At the r²SCAN+rVV10 level, the band of the O-H stretch of OH bonded to Hf and Zr (one mode per cell) at the reacting site after the step Zr-O-H* + HfCl4 → Zr-O-HfCl3* + HCl (earlier: ZrCl4 binds at O-H and loses Cl as HCl, then H2O replaces the grafted group's Cl with OH, releasing HCl (three times)) on α-cristobalite SiO2(101) with a single-silanol density of 4.9 nm⁻² (1.6 nm² per periodic cell) (remark: such values missed their lab check in r2SCAN+rVV10; the product may have lower forms) shows a harmonic wavenumber of 3796 cm-1, an anharmonic wavenumber (Morse estimate) of 3608 cm-1 and a harmonic wavenumber with D in place of H of 2764 cm-1.